Computed values

According to rev-vdW-DF2, the band of the wag of H bonded to Mo and Si (one mode per cell) at the reacting site after the step SiH3* → SiH2* + H* (earlier: SiH4 dissociates at its bond to H) on bare molybdenum (110) substrate (1.1 nm² cell) (remark: such values missed their lab check in r2SCAN+rVV10; the product may have lower forms) has a harm. freq. of 293 1/cm.
At the r2SCAN+rVV10 level, the band of the Si-O stretch of OH bonded to Si (mixed with the bend of OH bonded to Si; motion of the slab's own bonds; the 3rd highest in wavenumber of 3 such; one mode per cell) at the reacting site after the step O-H* + SiPh(OMe)3 → O-SiPh(OMe)2* + MeOH on hydroxylated α-cristobalite SiO<sub>2</sub>(101) (single silanols, 4.9 OH/nm²) (1.6 nm² cell) (remark: such values missed their lab check in r2SCAN+rVV10; the product may have lower forms) shows a harm. freq. of 904 1/cm.
At the rev-vdW-DF2 level, the band of the antisymmetric N-C stretch of CH3 bonded to N (mixed with the rock of CH3 bonded to N; the 2nd highest in wavenumber of 3 such; one mode per cell) at the reacting site after the step HfCp(NMe2)3 → Hf(C5H5)(NMe2)2* + NMe2* on bare Si(100), with buckled dimers (p(2×2)) (1.2 nm² cell) (remark: the product may have lower forms) shows a harm. freq. of 1120 1/cm.
At the PBEsol at r2SCAN's lattice level, Mg<sub>Si</sub> in 4H-silicon carbide [P6<sub>3</sub>mc] (4H polytype, charge -1, nearly C3v symmetry, local vibrational mode: the 2nd highest of 4, mostly of atoms other than the defect's Mg, in a phonon gap) (remark: its lab check passed, but had no case like this) shows a harmonic vibrational frequency (96-site supercell, single k-point) of 659 1/cm.
According to HSE06 at r2SCAN's lattice, the Al<sub>La</sub>–V<sub>O</sub> center in A-type lanthana (charge +1, at a 6-fold site of O, C1 but nearly Cs symmetry, local vibrational mode: the 2nd highest of 4, mainly a stretch of O-Al) (remark: its lab check passed, but had no case like this) has a harm. freq. of 663 1/cm.
At the DFT (PBEsol) level, the band of the N-H stretch of hydrogen-bonded NH2 bonded to Hf and Si (the higher in wavenumber of 2 such; one mode per cell) at the reacting site after the step N-HfCl(NH2)2* + NH3 → N-Hf(NH2)3* + HCl (earlier: HfCl4 binds at N-H and loses Cl as HCl, then NH3 replaces the grafted group's Cl with NH2, releasing HCl (twice)) on β-Si<sub>3</sub>N<sub>4</sub>(0001) with NH<sub>2</sub> and NH coverages of 6.0 and 6.0 nm⁻² (1.5 nm² cell) (remark: such values missed their lab check in r2SCAN+rVV10; the product may have lower forms) shows a harm. freq. of 3119 1/cm.
At the rev-vdW-DF2 level, the band of the antisymmetric Sn-C stretch of CH3 bonded to Sn (2 modes per cell) at the reacting site before the step O-SnMe3* + H2O → O-SnMe2(OH)* + CH4 (earlier: SnMe4 binds at O-H and loses Me as CH4) on InGaZnO<sub>4</sub> (amorphous, surface OH: 6.9 nm⁻²) (1.2 nm² cell) (remark: such values missed their lab check in r2SCAN+rVV10; one small patch, and a learned potential made the glass) shows an intensity-weighted centroid of the harmonic frequencies of 515 1/cm.
At the HSE06 at r2SCAN's lattice level, the N<sub>O</sub>–Ti<sub>In</sub> center in bixbyite indium(III) oxide [Ia-3] (charge +3, C1 symmetry, local vibrational mode: the 2nd highest of 2 found about its light atoms, mainly a stretch of Ti-N) (remark: its lab check passed, but had no case like this; may lie within the host's longitudinal optical band) shows a harm. freq. of 648 1/cm.
According to HSE06 at r2SCAN's lattice, the B<sub>Ga</sub>–Fe<sub>Ga</sub> center in α-gallium(III) nitride (charge 0, C1 symmetry, local vibrational mode: the 2nd highest of 7) (remark: may lie within the host's longitudinal optical band) has a harm. freq. of 772 1/cm.
According to r2SCAN+rVV10, a gain peak (mostly the C-H stretch of CH3 bonded to N; the higher in wavenumber of 2 such) in the infrared difference spectrum (after less before, reacting groups only, field normal to the surface, 20 cm-1 line width) of the step Hf(NMe2)4 → Hf(NMe2)3* + NMe2* on clean p(2×2)-reconstructed Ge(100) surface with asymmetric dimers (1.3 nm² cell) (remark: the product may have lower forms) has a harm. freq. of 2910 1/cm.
At the RPBE at r2SCAN's lattice level, the Ta<sub>Zr</sub>–H<sub>i</sub> center in monoclinic zirconium dioxide [P2<sub>1</sub>/c] (charge -1, C1 symmetry, local vibrational mode: the 3rd highest of 3) shows a harm. freq. of 975 1/cm.
According to DFT (PBEsol), the band of the antisymmetric C-H stretch of CH3 bonded to three Ru (one mode per cell) at the reacting site after the step AlMe3 → AlMe2* + Me* on Ru(0001), with a quarter layer of O in hcp hollows (2×2) (1.0 nm² cell) (remark: such values missed their lab check in r2SCAN+rVV10; the product may have lower forms) has a harm. freq. of 2948 1/cm.
At the DFT (r2SCAN) level, the Be<sub>Ga</sub>–V<sub>As</sub> center in zinc-blende gallium(III) arsenide [F-43m] (charge +2, C3v symmetry, local vibrational mode: the highest of 2, 2-fold degenerate) shows a harm. freq. of 565 1/cm and a harmonic vibrational frequency (64-site supercell, single k-point) of 570 1/cm.
At the rev-vdW-DF2 level, the band of the S-H stretch of weakly hydrogen-bonded SH bonded to Zn (one mode per cell) on H<sub>2</sub>S-covered zinc-blende ZnS(110) (one molecule per topmost Zn, degree of dissociation into SH and H equal to 1/3) (1.2 nm² cell) shows a harm. freq. of 2462 1/cm.
At the DFT (PBEsol) level, the band of the Hf-O stretch of OH bonded to two Hf (mixed with the Hf-Cl stretch of Cl bonded to Hf; the lower in wavenumber of 2 such; one mode per cell) at the reacting site after the step O-HfCl3* + H2O → O-HfCl2(OH)* + HCl (earlier: HfCl4 binds at O-H and loses Cl as HCl) on HfO<sub>2</sub> (amorphous, surface OH: 6.7 nm⁻²) (1.2 nm² cell) (remark: such values missed their lab check in r2SCAN+rVV10; one small patch, and a learned potential made the glass; the product may have lower forms; less sure, as it couples to atoms that were held) shows a harm. freq. of 326 1/cm.
According to RPBE at r2SCAN's lattice, the N<sub>P</sub>–V<sub>P</sub> center in zinc-blende gallium(III) phosphide [F-43m] (charge -1, C1 symmetry, local vibrational mode: the highest of 3) has a harmonic vibrational frequency (64-site supercell, single k-point) of 491 1/cm.
According to DFT (r2SCAN), the Hf<sub>Ge</sub>–H<sub>i</sub> center in α-quartz germania [P3<sub>1</sub>21] (charge +1, C1 symmetry, local vibrational mode: the highest of 3, mainly a stretch of O-H) (remark: rough, as the stretch pulls hard on its neighbours) has a harm. freq. of 2856 1/cm, a harmonic vibrational frequency of the deuterated defect (H → D) of 2088 1/cm and an ω<sub>harm</sub> (¹⁶O→¹⁸O, one O at 1.01 Å from defect H) of 2846 1/cm.
According to rev-vdW-DF2, the band of the bend of OH bonded to two Al (mixed with the rock of CH3 bonded to Al; the 4th highest in wavenumber of 4 such; one mode per cell) at the reacting site after the step O-SiMe3* + AlMe3 → O-AlMe2* + SiMe4 (earlier: SiMe3(NMe2) binds at O-H and loses NMe2 as HNMe2) on α-Al<sub>2</sub>O<sub>3</sub>(0001) (hydroxylated, bridging OH: 15.3 nm⁻²) (1.4 nm² cell) (remark: such values missed their lab check in r2SCAN+rVV10; the product may have lower forms; less sure, as it couples to atoms that were held) has a harm. freq. of 643 1/cm.
At the PBEsol at r2SCAN's lattice level, the N<sub>O</sub>–Si<sub>Y</sub> center in cubic yttria [Ia-3] (charge +4, C1 symmetry, local vibrational mode: the 3rd highest of 6) (remark: its lab check passed, but had no case like this) shows a harm. freq. of 844 1/cm.
According to rev-vdW-DF2, the band of the rock of CH3 bonded to Ir (mixed with the rock of CH3 bonded to Ga; 2 modes per cell) at the reacting site after the step GaMe3 → GaMe2* + Me* on bare iridium (111) substrate (1.0 nm² cell) (remark: such values missed their lab check in r2SCAN+rVV10; the product may have lower forms) has an intensity-weighted centroid of the harmonic frequencies of 741 1/cm.
According to DFT (r2SCAN), the N<sub>O</sub>–Na<sub>Zn</sub> center in wurtzite zinc(II) oxide [P6<sub>3</sub>mc] (charge +4, C1 symmetry, local vibrational mode: the 4th highest of 5 found about its light atoms, mostly of atoms other than the defect's N, in a phonon gap) (remark: its lab check passed, but had no case like this; further local modes may be missing) has a harm. freq. of 356 1/cm and a harmonic LVM frequency (defect nitrogen as ¹⁵N instead of ¹⁴N) of 355 1/cm.
At the DFT (r2SCAN) level, the Be<sub>Ga</sub>–V<sub>Sb</sub> center in gallium antimonide-I (charge 0, Cs symmetry, local vibrational mode: the 2nd highest of 3, mainly a stretch of Sb-Be) shows a harm. freq. of 512 1/cm and a harmonic vibrational frequency (64-site supercell, single k-point) of 515 1/cm.
According to rev-vdW-DF2, the band of the Si-H stretch of SiH bonded to three Ge (one mode per cell) at the reacting site before the step Si-H* + Hf(NEtMe)4 → Si-Hf(NEtMe)3* + HNEtMe on hydrogen-terminated Si<sub>0.5</sub>Ge<sub>0.5</sub>(100) (2×1 reconstruction, one hydrogen atom at each end of every dimer) (1.2 nm² cell) (remark: one random arrangement of the alloy) has a harm. freq. of 2081 1/cm.
According to r2SCAN+rVV10, the band of the symmetric C-H stretch of CH3 bonded to Si (3 modes per cell) at the reacting site after the step O-H* + SiMe3(NMe2) → O-SiMe3* + HNMe2 on TiN(111) capped by a complete O layer occupying the sites the next N layer would take, one O in three bearing H (0.9 nm² cell) (remark: such values missed their lab check in r2SCAN+rVV10; an idealized termination; the product may have lower forms) has an intensity-weighted centroid of the harmonic frequencies of 3017 1/cm, a fundamental frequency in the Morse oscillator model of 2890 1/cm and a harmonic vibrational frequency upon H-to-D isotopic substitution of 2167 1/cm.